{"formula": "NiCuAl2", "sg": "P4mm", "xc": "MACE-MPA-0 (machine-learned potential)", "elastic constant C11 [GPa]": 100.5, "elastic constant C12 [GPa]": 126.4, "elastic constant C13 [GPa]": 91.44, "elastic constant C33 [GPa]": 255.8, "elastic constant C44 [GPa]": 78.84}
{"formula": "Ni2AgCu", "sg": "Fm-3m", "xc": "EAM (force field)", "elastic constant C11 [GPa]": 144.5, "elastic constant C12 [GPa]": 146.8, "elastic constant C44 [GPa]": 75.60}
{"formula": "Zn3Pb3TeS2Se3", "sg": "P31m", "xc": "DFT (PBE)", "remark": "doubtful: the cell is unstable against strain in DFT", "elastic constant C11 [GPa]": 55.66, "elastic constant C12 [GPa]": 22.71, "elastic constant C13 [GPa]": 18.75, "elastic constant C33 [GPa]": 44.72, "elastic constant C44 [GPa]": -8.38}
{"formula": "B2 RhFe", "xc": "SevenNet-0 (machine-learned potential)", "elastic constant C11 [GPa]": 197.3, "elastic constant C12 [GPa]": 217.7, "elastic constant C44 [GPa]": 76.41}
{"formula": "Sn2PdAgPt4", "sg": "R3m", "xc": "PET-OMat-S (machine-learned potential)", "elastic constant C11 [GPa]": 208.7, "elastic constant C12 [GPa]": 149.5, "elastic constant C13 [GPa]": 114.6, "elastic constant C33 [GPa]": 219.8, "elastic constant C44 [GPa]": 6.41}
{"formula": "AlZn", "sg": "Pm-3m", "xc": "PET-OMat-S (machine-learned potential)", "remark": "doubtful: the cell is unstable against strain in DFT", "elastic constant C11 [GPa]": 35.70, "elastic constant C12 [GPa]": 71.04, "elastic constant C44 [GPa]": 14.78}
{"formula": "NiReP", "sg": "F-43m", "xc": "MACE-MPA-0 (machine-learned potential)", "elastic constant C11 [GPa]": 194.1, "elastic constant C12 [GPa]": 266.3, "elastic constant C44 [GPa]": -358.6}
{"formula": "CsCl-type AgBr", "sg": "Pm-3m", "xc": "DFT (PBEsol)", "elastic constant C11 [GPa]": 94.31, "elastic constant C12 [GPa]": 37.48, "elastic constant C44 [GPa]": -14.18}
{"formula": "LaAl6", "sg": "Pm-3m", "xc": "PET-MAD-S 1.6 (machine-learned potential)", "remark": "doubtful: the cell is unstable against strain in DFT", "elastic constant C11 [GPa]": 87.41, "elastic constant C12 [GPa]": 16.58, "elastic constant C44 [GPa]": -28.68}
{"formula": "SnHgSTe", "sg": "R3m", "xc": "PET-OMAD-S (machine-learned potential)", "elastic constant C11 [GPa]": 52.72, "elastic constant C12 [GPa]": 27.16, "elastic constant C13 [GPa]": 9.83, "elastic constant C33 [GPa]": 28.38, "elastic constant C44 [GPa]": -16.50}
{"formula": "ZrSiGe2", "sg": "P-4m2", "xc": "SevenNet-l3i5 (machine-learned potential)", "remark": "doubtful: it relaxed to a cell whose proportions differ from the given one's by over 8%", "elastic constant C11 [GPa]": 59.45, "elastic constant C12 [GPa]": 35.63, "elastic constant C13 [GPa]": 71.35, "elastic constant C33 [GPa]": 142.0, "elastic constant C44 [GPa]": -84.66}
{"formula": "Ni2Cu3Co3", "sg": "P-6m2", "xc": "EAM (force field)", "elastic constant C11 [GPa]": 148.2, "elastic constant C12 [GPa]": 148.6, "elastic constant C13 [GPa]": 65.71, "elastic constant C33 [GPa]": 278.1, "elastic constant C44 [GPa]": 18.37}